First-principles data

Within HSE, Hf on the Al site neighboring an O vacancy in corundum (Al2O3) (charge -2, spin 1/2, about C1 symmetry, nucleus: O with 4 Al at 1.86 to 2.03 Å, 3.39 Å from the atom with the most spin) is found to have a p-orbital spin population in the atom's PAW sphere of 0.022 electrons.
Within HSE06 on r2SCAN geometries, an O atom (bonded to 2 In and 2 Zn; to 3 In and 2 Zn without the defect; 2.54 Å from the defect) at an O vacancy holding one H (charge +1; as H on metal; the missing O was bonded to 1 In, 1 Ga and 1 Zn; nearest metals Ga at 1.8 Å, Zn at 1.9 Å, In at 2.3 Å, Ga at 3.2 Å and Ga at 3.5 Å) in amorphous multicomponent oxide with In, Ga and Zn cations in a mole ratio of 3:2:1 (remark: such values missed their lab check; a learned potential made the glass) is found to have a C_Q (e²qQ/h) of ¹⁷O of -1.68 MHz.
Within HSE, Ca on the Zr site neighboring Cl on the O site in monoclinic ZrO2 (charge 0, spin 1/2, on the O site with 3 Zr at a mean 2.09 Å, about C1 symmetry, nucleus: Zr with 7 O at 2.07 to 2.29 Å and 1 Cl at 2.87 Å, 2.13 Å from the atom with the most spin) (remark: this charge is never the stable one; the isotropic part is numerically unsure by about 3 MHz; the isotropic part lacks core polarization) is found to have a smallest-magnitude principal value of the ⁹¹Zr hyperfine tensor of 7.00 MHz, an intermediate-magnitude principal value of the ⁹¹Zr hyperfine tensor of 7.87 MHz and a ⁹¹Zr principal hyperfine coupling constant of largest magnitude of 8.31 MHz.
Within r²SCAN, an In atom (bonded to 5 O; to 4 O without the defect; 2.87 Å from the defect) at interstitial H (charge -1; as a hydroxyl; nearest metals In at 2.5 Å, In at 2.7 Å, In at 2.8 Å, In at 2.9 Å and In at 2.9 Å) in In2O3 with an amorphous structure (remark: not checked against measurements; a learned potential made the glass; it may ionize in a larger cell; metals trap two of the electrons, and in HSE06 such forms are almost never as stable as charge +1; includes a lasting rearrangement of the glass; without the cell's charged background, about 0.2 eV higher per unit of positive charge; with the core hole its sign may differ) is found to have an In 1s BE shift (initial state only) vs. mean In BE of the defect-free film of 0.45 eV and an initial-state In 1s core-level binding energy shift relative to the same atom in the defect-free structure of -0.15 eV.
One impact of a neutral 25 eV Ar atom on low-cristobalite SiO2(101) carrying 4.9 Si-H per square nanometre (projectile launched perpendicular to the surface, aimed to miss hydrogen at height 0.8 Å by 0.66 Å and silicon at depth 0.5 Å by 1.16 Å, 0 K substrate, negative depths lie above the highest host atom) was studied in r2SCAN molecular dynamics (remark: the total energy wasn't well conserved; one trajectory, not a mean), where its ΔE_pot(t = 218.8 fs) equals 13.82 eV and its ΔE_pot(t = 542.8 fs) equals 9.05 eV.
Within PBEsol on HSE06 geometries, Pd on Ga's site in zinc-blende GaAs [F-43m] (charge 0, spin 3/2, about Td symmetry, nucleus: As with 4 Ga at 2.45 to 2.46 Å, 6.18 Å from the atom with the most spin, mean of 12 alike) (remark: the ground state is unsure; the isotropic part lacks core polarization; in a test radical the isotropic part was over 25% off the all-electron value) is found to have an A_iso(⁷⁵As) of 13.4 MHz and a ⁷⁵As anisotropic hyperfine constant b (A∥ = a + 2b) of 4.06 MHz.
Within RPBE molecular dynamics, one impact of a neutral 25 eV F atom on bare Cu(111) (incident along the normal, on a line that passes 0.71 Å from Cu at the top and 1.90 Å from Cu at the top, slab at 0 K) (remark: not checked against measurements; one trajectory, not a mean) is found to have a reflected F kinetic energy of 7.01 eV and a percentage of initial kinetic energy retained by the reflected fluorine of 28.0 %.
a single Ni adatom on Ag(100) was studied in r2SCAN+rVV10, where its energy change on exchange with a top-layer atom equals -0.241 eV.
Within RPBE on r2SCAN geometries, substitutional Ga on the Ti site in amorphous TiB2 (mean across local environments, one per site) (remark: not checked against measurements; a learned potential made the glass; some hops end in hardly any well; some hops differ from the host atom's; sites were chosen for an easy hop of the host's atom) is found to have a Q − Q_self for the vacancy hop, with Ti as the self-diffusing atom (barrier difference less binding) of -1.29 eV.
Within RPBE//rev-vdW-DF2, the TiSi2(111) surface reaction Si2H6* → SiH3SiH2* + H* (C54 structure, Si-terminated slab, 5.9 at./nm² of preadsorbed I) (lateral cell area: 1.36 nm²) (remark: the layer has a lower arrangement that the search missed; the surface itself rearranges; the layer rearranges into a higher form than its reference, and a lower one may exist; any barrier to entering the layer is left out) is found to have a transition-state energy relative to the gas-phase reactant of 1.47 eV.
the initial intermediate of water attack on the Si-O bond in Si(OH)2F-OSi(OH)3, a cluster model for SiO2, in aqueous solution (4 further explicit waters, in pure water, associative path; at this point: adduct) was studied in ωB97M-V/SMD//B3LYP-D4, where its Wiberg bond index of the Si–O bond to the leaving group equals 0.67, its net atomic charge of the silicon centre from intrinsic atomic orbitals equals 1.93 e and its q_IAO(leaving O) equals -1.03 e.
an SnS-type monolayer of PbSnSeTe (Sn and Te above, Pb and Se below) (relaxed from a polar start) was studied in DFT-LDA (remark: not checked against measurements; it has no polar well), where its lattice period along the armchair axis equals 4.362 Å, its a_zigzag equals 4.362 Å, its out-of-plane distance Δz between the two surface atomic planes equals 2.98 Å, its polar displacement of the metal atoms along the armchair direction equals -0.001 Å and its step in the planar-averaged electrostatic potential, upper vacuum minus lower equals -0.366 V.
An O atom (neighbours Ga at 1.82 Å (which has 4 O), Zn at 1.96 Å (4 O), Zn at 1.97 Å (4 O)) in amorphous Ga-Zn oxide (Ga:Zn = 1:5) (defect-free, quenched sample 4, 1 eV broadening, energy scale calibrated to ZnO's measured peak) was studied in LAK with a full core hole on r2SCAN geometries (remark: not checked against measurements; a learned potential made the glass), where its O K-edge XAS peak cross-section (1st of 2 peaks) equals 1.20 Mb and its maximum cross-section σ_max of O K-edge absorption peak 2 of 2 equals 0.43 Mb.
a Ga vacancy with added H near the interface of Al2SiO5 on GaN(0001) (3.5 Å into the GaN from interface 1, the Ga face, (0001), of GaN against Al2SiO5) was studied in r²SCAN (remark: one site in one model; the defect moves or rebonds away from this site; this method missed its lab check), where its nitrogen-hydrogen bond length, charge state +3 equals 1.047 Å, its harmonic wavenumber of the N-H stretching vibration for charge state +3 equals 2807 1/cm, its anharmonic N-H stretch LVM frequency, charge state +3 equals 2321 1/cm, its harmonic N-D stretch wavenumber at charge state +3 equals 2051 1/cm and its anharmonic N-D stretch wavenumber at charge state +3 equals 1807 1/cm.
An O atom (in OH; bonded to H, and to Si of the surface; donating an H bond to O; one of 2 alike) of reacted H2O2 (split into 2 × OH (on Si)) on Si(110), with one H on each top Si atom (coverage 0.80 per nm²) was studied in r2SCAN+rVV10 (remark: other products may be lower), where its oxygen–hydrogen bond length equals 0.97 Å, its adsorbate–surface O–Si bond length equals 1.66 Å, its H-to-acceptor separation in the H bond donated to oxygen equals 1.85 Å and its height relative to the topmost heavy atom of the surface before adsorption equals -0.6 Å.
Within RPBE on rescaled r2SCAN geometries, a free-standing 0.63 nm diameter [110] nanowire of Ru2Al3 [I4/mmm] (10 atoms per repeat, as Al6Ru4) is found to have a DOS at E_F of 0.849 states/(eV atom).
Within r²SCAN, Hg on the Si site in 4H-SiC [P6_3mc, no. 186] (4H structure, charge state -2, at the silicon site coordinated by 4 carbon atoms at 1.89 to 1.90 Å) is found to have an avg. Bader charge (4 C sites, 2.2 Å from defect center) of -2.47 e and an avg. Bader charge (11 Si sites, 3.1 Å from defect center) of 2.75 e.
scandium-doped wurtzite ZnO (12.5% of the cation sites) with 6.25% compensating cation vacancies (fully relaxed Zn39Sc6O48 supercell, one special quasi-random structure) was studied in HSE (remark: not checked against measurements), where its thickness-mode electromechanical coupling coefficient kt² equals 12.9 %.
Within PBE0-D3(BJ)/SMD//B3LYP-D4, the aqueous cleavage of the Ge-Si bond of Ge(OH)-Si at a corner of a ten-atom cage cut from silicon and capped with H, as on a (111) face, with Si elsewhere (a cluster model of SiGe) by HF2⁻ (1 M etchant, +3 explicit H2O, direct reaction, no adduct formed) (remark: this method missed its lab check; the change with temperature is unreliable; a lower path may exist; ωB97M-V's barriers for Ge and SiGe are far above those from measured etch rates) is found to have a decadic logarithm of the Eyring–Polanyi rate per bond in s⁻¹ at 80 °C with etchant at 1 mol dm⁻³ of -10.8.
Within r²SCAN, Au on the In site in ZnInGaO4 [R3m, no. 160] (ordered cell, neutral defect) is found to have an on-site force constant of Au along the softest direction of 13.7 eV/Å², an Au self-force constant in the principal direction of intermediate stiffness of 31.6 eV/Å² and an on-site force constant of Au along the stiffest direction of 34.1 eV/Å².
H3PO4 attack on a Ti(OH)2F-OTi(OH)3 cluster representing TiO2 with Ti–O bond rupture in aqueous medium (3 additional explicit water molecules, 1 M etchant, pathway in which the metal first binds the incoming group) was studied in ωB97M-V/C-PCM//B3LYP-D4 (remark: this method missed its lab check; the vibrations don't confirm a saddle; includes the metal's uptake of water; the metal may hold too few waters; forms with a further bridge, which can be much lower, were left out), where its ΔG(TS3, Ti–O cleavage) vs. separated reactants at 25 °C equals -10.4 kJ/mol.
An O atom (bonded to 1 In, 1 Ga and 2 Zn; 2.60 Å from the defect) at an O vacancy holding one H (charge +1; as H on metal; the missing O was bonded to 2 Ga and 1 Zn; nearest metals Ga at 1.8 Å, Ga at 1.9 Å, Zn at 2.2 Å, Ga at 2.9 Å and Zn at 3.4 Å) in amorphous multicomponent oxide with In, Ga and Zn cations in a mole ratio of 1:3:2 was studied in HSE06 on r2SCAN geometries (remark: such values missed their lab check; a learned potential made the glass), where its C_Q (e²qQ/h) of ¹⁷O equals -2.13 MHz.
One H2O molecule in amorphous-phase GeS2 was studied in transition-state theory on rev-vdW-DF2 on r2SCAN+rVV10 geometries (remark: not checked against measurements; a learned potential made the glass; may hold only below about 10^3 Pa; uncertain by an order of magnitude or more; a real film may be far more permeable; in some cells a lower path may be missing, or what the saddle joins is unconfirmed, or the barrier is only a lower bound for its path, or one of the path's saddles is unconfirmed, so the barrier may be too low, or the top is approximate, as no saddle converged), where its common logarithm of the infinite-dilution permeability in mol m⁻¹ s⁻¹ Pa⁻¹ at T = 25 °C (median of 5 supercells) equals -16.3.
the gas-phase dissociative ionization e⁻ + Co(CO)2(NO)(NMe3) → Co(CO)2(NO)⁺ + NMe3 + 2 e⁻ was studied in PBE0-D3(BJ)//ωB97X-D3(BJ) (remark: not checked against measurements), where its thermochemical threshold at 0 K equals 8.67 eV.
Within HSE, Fe on the Ga site neighboring Zn on the Ga site in β-Ga2O3 [C2/m, no. 12] (charge -1, spin 5/2, on the Ga site with 4 O at a mean 1.84 Å and the Ga site with 6 O at a mean 2.00 Å, about C1 symmetry, nucleus: Zn with 4 O at 1.92 to 1.96 Å, part of the defect, 3.27 Å from the atom with the most spin) is found to have a C_Q(⁶⁷Zn) of 8.53 MHz, a quadrupolar asymmetry parameter η_Q of 0.47, a net spin within the atom's Voronoi cell of 0.008 electrons, a net s-electron spin within the atom's projector augmented-wave sphere of 0.001 electrons, a p-orbital spin population in the atom's PAW sphere of 0.003 electrons and a N_d↑ − N_d↓ in the atom's PAW sphere of 0.004 electrons.
tin-doped ZrO2 in the polar Pca2_1 phase, Sn on 6.25% of cation sites ((111)-oriented film at +2% biaxial strain, single Zr30Sn2O64 special quasirandom structure) was studied in r2SCAN+rVV10 (remark: not checked against measurements), where its mean static dielectric constant at fixed strain equals 27.1, its out-of-plane static relative permittivity of the film, strain-clamped equals 26.0, its mean optical dielectric constant equals 5.00, its κ along the long axis a (static, fixed strain) equals 20.9, its static dielectric constant along b at fixed strain equals 29.1 and its κ along the polar axis c (static, fixed strain) equals 31.4.
Within optB86b-vdW, an antiparallel bilayer of WSi2N4 sliding from AbBcBbA BaAcAaB to AbBcBbA CbBaBbC stacking (stacking listed bottom to top, anions in uppercase) (remark: not checked against measurements; this method probably binds layers somewhat too strongly) is found to have an interlayer binding energy (in AbBcBbA BaAcAaB stacking) of 29.87 meV/Å², a sliding barrier (out of AbBcBbA BaAcAaB stacking) of 39.60 meV per unit cell, a sliding barrier per area (out of AbBcBbA BaAcAaB stacking) of 5.406 meV/Å² and a sliding barrier (out of AbBcBbA CbBaBbC stacking) of 0.62 meV per unit cell.
An O atom (neighbours Zn at 1.92 Å (which has 4 O), In at 2.05 Å (5 O), In at 2.15 Å (6 O); 3.11 Å from the defect) at an O vacancy holding two H (charge 0; as two H on metals; the missing O was bonded to 2 Ga and 1 Zn; nearest metals Ga at 1.6 Å, Ga at 2.1 Å, Zn at 2.1 Å, Ga at 3.2 Å and In at 3.5 Å) in amorphous multicomponent oxide with In, Ga and Zn cations in a mole ratio of 10:1:1 was studied in r²SCAN (remark: such values missed their lab check; a learned potential made the glass; includes a lasting rearrangement of the glass; the sign means little, as η is near 1), where its C_Q (e²qQ/h) of ¹⁷O equals -4.70 MHz and its η_Q equals 0.93.
Within rev-vdW-DF2, the transition state for diffusion of S into the Si-terminated tetragonal WSi2(112) surface (1.2 S atoms/nm², between its most stable site up to 2.15 Å deep and that 2.15 to 4.3 Å deep) (remark: the saddle leads to a state with a displaced host atom) is found to have a z(S) − z(top atoms of clean surface) of -4.03 Å, a r(S–nearest Si) of 2.09 Å, a r(S–nearest W) of 2.21 Å and a partial charge on S from Bader analysis of -1.41 e.
Within r2SCAN-D4//ωB97X-D3(BJ), an intermediate of the gas-phase ligand exchange Sc(N(CH3)2)3 + BH3 → ScH(N(CH3)2)2 + BH2N(CH3)2 (spin multiplicity 1, containing both the breaking and the forming bonds) (remark: not checked against measurements) is found to have an enthalpy at 298 K with respect to the infinitely separated reactants of -247.8 kJ/mol.
Within r2SCAN+rVV10, SiF4 on clean Pd(111) (intact molecule, surface coverage 0.95 nm^-2) (remark: this method missed its lab check) is found to have an adsorption energy (negative if bound) of -0.38 eV.
Within PBE0-D3(BJ)//ωB97X-D3(BJ), the gas-phase abstraction W((CH3)3CN)2(N(CH3)2)2 + OH → W(CH3C(CH2)(CH3)N)((CH3)3CN)(N(CH3)2)2 + H2O (remark: the same calculation in ωB97M-V missed its lab check on activation energies) is found to have a ΔH‡(298 K) relative to separated reactants on the doublet surface of -28.8 kJ/mol.